Calculated properties

nickel carbide (R-3c, #167), Au-for-Ni substitution (AuNi), 1 of 24 replaced; DFT-PBEsol; cell parameter a 4.586 Å; unit-cell parameter c 12.87 Å; average distance from the impurity site to the 2 nearest atoms 2.097 Å; relative variation of the volume per atom 2.552 %